DFT results

We ran rev-vdW-DF2 on a parallel bilayer of ZrS2 on H-MoTe2 in AbA AbC stacking (sites lettered from the bottom, anions in capitals, strained to a common lattice) (remark: not checked against measurements; rough, as the gap is nearly or fully closed; sensitive to the choice of valence shells) and found that its relative stacking energy (AbA BcA set to zero) is 87.80 meV per unit cell and its distance from the top atomic plane of the lower layer to the bottom atomic plane of the upper layer is 3.697 Å.